Simulation summary

Sr2InGaO5 in Cmc2_1, #36 | DFT-HSE06 | calculated smallest direct gap 3.98 eV | calculated SOC-corrected band gap 3.88 eV